Computed values

We ran GGA-PBE on ZnB2O4 in Pc and found that its heat of formation is -2.09 eV/atom.
We ran r²SCAN on NaMnF3 in P1 and found that its heat of formation is -2.91 eV/atom.
When GaAsO3 in Pnma is calculated with r2SCAN+rVV10, the heat of formation is -1.57 eV/atom.
We ran r²SCAN on Sr2Rh4H13 in F-43m and found that its heat of formation is -0.35 eV/atom.
When CsPbBi in Pc is calculated with r²SCAN, the heat of formation is -0.42 eV/atom.
We ran r²SCAN on Mn5Ge3N8 in P222_1 and found that its heat of formation is -0.41 eV/atom.
We ran r2SCAN0 on calcite-type GaBO3 and found that its heat of formation is -2.41 eV/atom.
We ran r²SCAN on BeCrN2 in P6_3mc and found that its heat of formation is -0.77 eV/atom.
When MoSBr in F-43m is calculated with r2SCAN+D4, the heat of formation is -0.94 eV/atom.
We ran r2SCAN+D3 on Li2ZrS3 in C2/m and found that its heat of formation is -1.76 eV/atom.
When YbLuCd2 in Fm-3m is calculated with r²SCAN, the heat of formation is -0.36 eV/atom.
We ran r²SCAN on LuY3H4 in Fm-3m and found that its heat of formation is -0.57 eV/atom.
We ran r²SCAN on Cs5Cd2Tl10 in C2/m and found that its heat of formation is -0.17 eV/atom.
When Ti3Ni7B2 in R-3m is calculated with r²SCAN, the heat of formation is -0.40 eV/atom.
When CsRbIn2F6 in F-43m is calculated with r²SCAN, the heat of formation is -2.71 eV/atom.
When PbHfF6 in R-3 is calculated with GGA-PBE, the heat of formation is -3.19 eV/atom.